DFT results

HgZnSiO₄ in No. 82 by r2SCAN (remark: or more) → electrons' least distance to the next band, among the states near their edge 5.00 eV, electrons' distance to the next band at their edge 5.00 eV